Simulation summary

ordered PtGe₀.₂₅Si₀.₇₅ (space group Pm), -1.5% uniaxial deformation along [010] by WC => density of states within about 0.2 eV of the Fermi level 0.233 states/eV per atom
antiperovskite Na₃OCl, +2% biaxial strain parallel to (001), zero out-of-plane strain by DFT (LDA) => static dielectric constant 19.7
α-lithium nitride, ε_biax = +0.5% in the (0001) plane by PBE+D3(BJ) => calculated smallest direct gap 1.295 eV
PtNiTe2 (space group P-3m1) by PET-OMat-S (machine-learned potential) => elastic constant C44 21.52 GPa
ordered Sn₀.₅Si₀.₅O₂ (space group P2) by HSE06@PBE => calculated band gap 4.00 eV
Li2TiMoO6 (space group R3) by DFT-PBE (remark: doubtful) => electron effective mass 1.68 electron masses
Sn₂GeC (space group P3m1) by MS2 (remark: doubtful: it includes the strain energy of another functional's geometry) => formation energy 0.67 eV per atom
Mn₃NiSiO₇ (space group P6₃) by PBE+U => formation energy -2.12 eV per atom
ZrTaGe₂ (space group R-3m) by DFT-PBE => volume 19.3 Å³ per atom
ordered MgS₀.₇₅Te₀.₂₅ (space group Cm), under an applied pressure of 4 GPa by DFT-PBEsol => calculated smallest direct gap 2.004 eV
ordered W₀.₅Mo₀.₅S₂, two-dimensional structure, +2% uniaxial strain along the shortest lattice vector, other dimensions fixed by revPBE => ionization energy 5.74 eV
ordered AlP₀.₅Sb₀.₅ (space group R3m) by DFT-r2SCAN => lowest optical phonon at the zone centre (negative if imaginary) 80.48 cm⁻¹
Pd₄GeTi (space group P-6m2), under an applied pressure of 6 GPa by AM05 => density of states within about 0.2 eV of the Fermi level 0.706 states/eV per atom
ordered CoGe₀.₂₅Si₀.₇₅ (space group R3), +2% uniaxial deformation along [1-100] by MACE-MPA-0 (machine-learned potential) => energy relative to the unstrained cell 4.019 meV/atom, uniaxial stress, positive in tension 5.671 GPa
Pb₃Sn₂ZnSe₆ (space group P4mm) by DFT-r2SCAN (remark: doubtful: the gap is so narrow that the bands may be inverted) => electron effective mass 0.19 electron masses
LaScInN₃ (space group Imm2) by DFT-PBEsol => bulk modulus 104 GPa
Cs₂InCoF₆ (space group Fm-3m) by DFT-PBEsol => mean distance to the nearest neighbour 2.280 Å, mean distance from the In site to its 6 nearest neighbours 2.326 Å
Cd₆S₅Te (space group P3m1), ε_biax = -1.5% in the (0001) plane by DFT-PBEsol => volume 25.8 Å³ per atom
Hf₃S₄Se₂, two-dimensional structure, biaxial in-plane strain ε = -0.75% by DFT-PBE => electron affinity 5.06 eV
indium arsenide (space group Cmcm) by MACE-MPA-0 (machine-learned potential) (remark: doubtful) => formation energy -0.06 eV per atom; vs expt.: InAs (F-43m): formation enthalpy = -58.6 kJ/mol (298 K)
niobium diarsenide (space group C2/m), C2 before optimization by AM05 => energy relative to the C2/m structure 0.01 meV/atom
ordered Ge₀.₅Si₀.₅O₂ (space group P2), with the lattice vectors of SnSiO₄ by DFT-PBEsol => mean distance to the nearest neighbour 1.665 Å, mean distance from the Ge site to its 4 nearest neighbours 1.748 Å
carbon, two-dimensional structure, biaxial in-plane strain ε = +1.6% by LCBOP (force field) (remark: without LO-TO splitting) => highest zone-center phonon 1405 cm⁻¹
SnSi₂O₆ (space group C2), +2% uniaxial deformation along [001], cell otherwise fixed by rigid-ion Morse (force field) => energy relative to the unstrained cell 1.036 meV/atom, uniaxial stress, positive in tension 1.131 GPa